Simulation summary

We ran PBEsol ΔSCF on r2SCAN+rVV10 geometries on a Si atom (in SiH3; bonded to 3 H, and to Si of the surface) of reacted Si2H6 (split into SiH3 (on Si) and H4OSi (with OH from the slab, with no bond to the surface)) on Si0.5Ge0.5(100) with every Si–Ge dimer saturated by OH (on Si) and H (on Ge), adjacent dimers in a row oppositely oriented (coverage 0.82 per nm²) (remark: not checked against measurements; one random arrangement of the alloy; other products may be lower) and found that its Si 2p3/2 binding energy shift relative to Si bonded to 3 H and Si in gas-phase Si2H6 is -2.16 eV.
We ran r²SCAN on tungsten at the coincidence-lattice interface of rhodium (111) with the nitrogen-terminated (0001) face of WC-type TaN (one solute atom per 1.00 nm², matched at 16:13 surface cells, rotated by 13.9°, TaN strained by 1.5% and 1.5%) (remark: not checked against measurements; an idealized interface, with no sites tried inside the TaN; the host has moments that may be an artifact; may not be fully relaxed; the fracture surfaces are metastable) and found that its solute segregation energy to the free Rh fracture surface relative to a substitutional site in bulk Rh (negative if bound) is -0.31 eV.
When the reaction Si-H* + VCl4 → Si-VCl3* + HCl (ligand exchange on a hydrogen-ended surface) on silicon (100)-(2×1) surface, dimer dangling bonds each saturated by one H (1.18 nm² cell) is calculated with r2SCAN+rVV10 (remark: not checked against measurements), the reactant adsorption energy (negative if bound) is -0.39 eV, the reaction energy ΔE, separated reactants → separated products is 0.64 eV, the pre-desorption reaction energy, from separated reactants to adsorbed products is 0.47 eV and the energy of desorption of the gaseous product is 0.17 eV.
When an O atom (bonded to 2 In, 1 Ga and 1 Zn; 3.07 Å from the defect) at an O vacancy with one H 2.1 Å away (charge -1; as H on metal; the missing O was bonded to 3 In; the metals nearest to the vacant site are In at 1.8 Å, In at 2.1 Å, In at 2.5 Å, In at 3.7 Å and In at 3.7 Å) in amorphous In-Ga-Zn-O (In:Ga:Zn = 3:1:2) is calculated with r²SCAN (remark: such values missed their lab check; a learned potential made the glass; the structure isn't a minimum in HSE06; it may ionize in a larger cell; metals trap two of the electrons, and in HSE06 such forms are almost never as stable as charge +1), the C_Q (e²qQ/h) of ¹⁷O is -3.71 MHz and the EFG asymmetry parameter η is 0.80.
We ran r2SCAN+rVV10 on monolayer In2S2Se in the α-In2Se3 structure with atomic sequence S–In–Se–In–S from bottom to top (relaxed from a polar start, fourfold metal below and sixfold above) (remark: not checked against measurements; another form is lower than the polar one) and found that its In–Se bond distance, In coordination number 4 is 2.50 Å, its In–S bond distance, In coordination number 4 is 2.52 Å, its In–S bond distance, In coordination number 6 is 2.55 Å and its In–Se bond distance, In coordination number 6 is 2.84 Å.
When a complex of substitutional Mg and substitutional Ge (MgC–GeC) in cubic diamond (C) (net spin 0 μB at charge 0 and 1 μB at charge -1) is calculated with HSE06 (remark: it has rearranged away from the named sites; such values missed their lab check), the emission FWHM at 0 K for hole capture in charge state -1 is 0.50 eV.
We ran HSE06 on a complex of H at an interstitial site and Ti substituting for Hf (H_{i}–Ti_{Hf}) in HfZrO4 (space group Pc, No. 7) (polar orthorhombic phase, Hf and Zr in alternate (001) planes, charge -3, spin 1, about C1 symmetry, nucleus: Zr with 7 O at 2.07 to 2.34 Å, 3.4 Å from the atom with the most spin) and found that its local spin population from Voronoi analysis is 0.015 electrons, its spin-up minus spin-down s occupation in the atom's PAW sphere is 0.002 electrons and its atomic d spin population ρ_d (PAW sphere) is 0.011 electrons.
We ran PBEsol on HSE06 geometries on a complex of a vacant Ga site and Si substituting for Ga (VGa–SiGa) in cubic GaP (charge +1, spin 3/2, about Cs symmetry, nucleus: P with 1 Si at 2.26 Å and 2 Ga at 2.40 Å, 3.87 Å from the atom with the most spin) (remark: the ground state is unsure; not a gapped ground state in this method; the isotropic part lacks core polarization; in a test radical the isotropic part was over 25% off the all-electron value) and found that its isotropic hfcc a(³¹P) is 135 MHz and its anisotropic part of the ³¹P hyperfine tensor, (A∥ − a_iso)/2 is 23.3 MHz.
When a Ga atom (neighbours O at 1.80, 1.83, 1.86 and 1.87 Å; nearest metal Ga at 3.04 Å; 3.36 Å from the defect) at an O vacancy holding one H (charge 0; as H on metal; the missing O was bonded to 2 Ga and 1 Zn; nearest metals Ga at 1.6 Å, Zn at 2.1 Å, Ga at 2.8 Å, Ga at 3.1 Å and Ga at 3.2 Å) in amorphous Ga-Zn mixed oxide with a molar Ga-to-Zn ratio of 5:1 is calculated with LAK on r2SCAN geometries (remark: not checked against measurements; a learned potential made the glass; the isotropic part lacks core polarization; this form is never the stable one in HSE06), the ⁶⁹Ga isotropic hyperfine coupling constant is 98.0 MHz, the principal value of A(⁶⁹Ga) with the smallest magnitude is 94.0 MHz, the intermediate-magnitude principal component of the gallium-69 hyperfine interaction is 94.0 MHz and the ⁶⁹Ga hyperfine principal value (largest in magnitude) is 106 MHz.
When a vacancy of O next to a vacancy of Zn in wurtzite ZnO (space group P63mc) (net spin 1 μB at charge +1 and 0 μB at charge 0) is calculated with HSE06 (remark: such energies were too low in their lab check), the vertical emission energy for radiative electron capture at charge state +1 is 1.23 eV and the vertical valence-band-to-defect transition energy, initial charge +1 is 1.31 eV.
We ran RPBE at r2SCAN's lattice on a complex of N substituting for O and Al substituting for La (NO–AlLa) in hexagonal La2O3 (charge +2, at a 4-fold site of O, C1 symmetry) and found that its d(N–O) at the defect is 1.390 Å and its ⟨d(Al–O)⟩ over 3 O neighbors of the defect Al is 1.798 Å.
We ran harmonic transition-state theory on rev-vdW-DF2 on the reaction Rh(C2H4)2(acac)* → Rh(C2H4)2* + acac* on Rh(111) precovered with 11.4 Al per nm² (1.57 nm² cell, acac: acetylacetonate) (remark: this method missed its lab check on clean surfaces' barriers; the surface itself rearranges; it may split as it lands; the layer has a lower arrangement that the search missed; the search may have missed a lower arrangement of the layer; may be too fast, as any rise to the separated fragments isn't counted) and found that its lg(k_fwd/s⁻¹) at 200 °C is 8.1, its lg(k_fwd/s⁻¹) at 300 °C is 9.1 and its lg(k_fwd/s⁻¹) at 400 °C is 9.8.
We ran HSE06 on interstitial Li in FeSi-type RuSi (space group P213) and found that its minimum Li–Si interatomic distance in charge state +1 is 2.03 Å and its minimum Li–Si interatomic distance in charge state 0 is 2.03 Å.
We ran transition-state theory with Eckart tunneling on ωB97M-V//ωB97X-D3(BJ) on the gas-phase protolysis TiCp(OH)Cl2 + H2O → TiCp(OH)2Cl + HCl (remark: this method missed its lab check on rates) and found that its log10 of the bimolecular rate constant in cm³/(molecule·s) at 100 °C (high-pressure limit) is -19.0, its log10 of the bimolecular rate constant in cm³/(molecule·s) at 200 °C (high-pressure limit) is -18.0, its log10 of the bimolecular rate constant in cm³/(molecule·s) at 300 °C (high-pressure limit) is -17.4 and its log10 of the bimolecular rate constant in cm³/(molecule·s) at 400 °C (high-pressure limit) is -16.9.
When cubic Cu (space group Fm-3m, No. 225) (in tension along [211], other stresses relaxed) is calculated with r²SCAN, the lateral strain ε_lat normal to the plane containing the load axis and [01-1] at 1% longitudinal tensile strain is -0.2 %, the lateral strain ε_lat normal to the plane containing the load axis and [01-1] at 2.5% longitudinal tensile strain is -0.5 %, the lateral strain ε_lat normal to the plane containing the load axis and [01-1] at 5% longitudinal tensile strain is -1.2 % and the lateral strain ε_lat normal to the plane containing the load axis and [01-1] at 7.5% longitudinal tensile strain is -2.0 %.
When an In atom (neighbours O at 2.06, 2.11, 2.13 and 2.17 Å; H at 1.89 Å; nearest metal Zn at 2.99 Å; 1.89 Å from the defect) at an O vacancy holding one H (charge +1; as H on metal; the missing O was bonded to 3 In and 1 Zn; nearest metals In at 2.1 Å, In at 2.2 Å, In at 2.6 Å, Zn at 3.3 Å and In at 3.4 Å) in amorphous In-Zn mixed oxide with a molar In-to-Zn ratio of 5:1 is calculated with HSE06 on r2SCAN geometries (remark: such values missed their lab check, which had only other elements; a learned potential made the glass), the ¹¹⁵In nuclear quadrupole coupling constant (C_Q) is 254 MHz and the EFG asymmetry parameter η is 0.37.
We ran PBEsol on r2SCAN+rVV10 geometries on a RuO2(100)(O-terminated)/ZrO2(001)/RuO2(100)(O-terminated) supercell in short circuit, with ZrO2 in the monoclinic P21/c phase (8 cation planes thick, clamped to the polar phase's lattice, twofold axis a along the polar phase's long axis, rutile RuO2 strained to fit the film, abrupt single-domain model) (remark: the same calculation in HSE06 missed its lab check; an electrode reconstructed) and found that its n-type Schottky barrier height Φ_Bn (mean of the two interfaces) is 2.15 eV and its mean VBO of the two electrode interfaces (E_F − E_V) is 1.50 eV.
We ran HISS on a vacancy on the Si site near the interface of HfO2/SiO2 on Si0.75Ge0.25(001) pseudomorphic to Si (4.5 Å into the Si0.75Ge0.25 from interface 4, the lower (001) face of Si0.75Ge0.25 against SiO2, at a site bonded to 1 Ge + 3 Si, Fermi level at the VBM of Si0.75Ge0.25, against Si) (remark: one site in one model; includes a wider rearrangement of the stack; not checked against measurements) and found that its ΔE_f, charge state 0 is 3.98 eV.
We ran optB88-vdW//rev-vdW-DF2 on the reaction Ru(Me-amd)2(CO)2* → Ru(Me-amd)2(CO)* + CO* on Al-terminated RuAl(100) precovered with 22.3 Ru per nm² (1.61 nm² cell, Me-amd: N,N'-dimethylacetamidinate) (remark: the same calculation in rev-vdW-DF2 missed its lab check on clean surfaces' barriers; an adsorbed state may be short-lived; the program warned about an electronic state; the search may have missed a lower arrangement of the layer) and found that its barrier height from the adsorbed reactant to the transition state is 0.30 eV.
We ran HSE06 on r2SCAN geometries on an O atom (bonded to 1 In and 3 Zn; to 4 Zn without the defect; 2.79 Å from the defect) at interstitial H (charge -1; as H on metal; nearest metals Zn at 1.7 Å, Zn at 1.7 Å, Zn at 2.5 Å, Zn at 2.7 Å and In at 3.0 Å) in amorphous In-Ga-Zn oxide (In:Ga:Zn = 2:1:3) (remark: such values missed their lab check; a learned potential made the glass; usually not the lowest form at this charge; includes a lasting rearrangement of the glass) and found that its C_Q (e²qQ/h) of ¹⁷O is 2.72 MHz.
We ran rev-vdW-DF2//r2SCAN+rVV10 on the reaction O-AlMeCl* + N2H4 → O-AlCl(NHNH2)* + CH4 (co-reactant's ligand exchange; following O-H* + AlMe2Cl → O-AlMeCl* + CH4; the grafted Al is bonded to one O and one OH of the surface) on OH-terminated α-cristobalite SiO2(101) with 4.9 OH nm⁻² as single silanols (1.63 nm² cell) (remark: r2SCAN+rVV10 missed its lab check on barriers; a lower path may exist) and found that its energy barrier relative to the adsorbed reactants is 1.26 eV, its TS energy relative to isolated reactants is 0.05 eV and its reverse barrier from the adsorbed products is 0.96 eV.
We ran PBEsol on HSE06 geometries on a complex of Si substituting for Hf and Mg substituting for Hf (SiHf–MgHf) in orthorhombic HfO2 (space group Pca2_1, No. 29) (charge -3, spin 1/2, about C1 symmetry, nucleus: Hf with 7 O at 2.08 to 2.21 Å, 3.3 Å from the atom with the most spin) (remark: the electron may be partly the host's own; the isotropic part lacks core polarization) and found that its Hf-177 isotropic HFCC is 10.5 MHz and its ¹⁷⁷Hf anisotropic hyperfine parameter b (A∥ = a + 2b) is 0.76 MHz.
We ran optB88-vdW//rev-vdW-DF2 on the reaction OCFO* → CO2* + F* on Ir(100) (remark: not checked against measurements) and found that its Δ_rE for separately adsorbed species is 0.19 eV.
We ran r²SCAN on cubic AlSb (space group F-43m, No. 216) (in shear on (111) along [-1-12], other stresses relaxed) and found that its relative volume change at 1.4% shear strain is 0.0 %, its relative volume change at 3.5% shear strain is 0.0 %, its relative volume change at 7% shear strain is -0.1 %, its relative volume change at 10.5% shear strain is -0.2 %, its relative volume change at 14% shear strain is -0.3 % and its relative volume change at 17.5% shear strain is -0.5 %.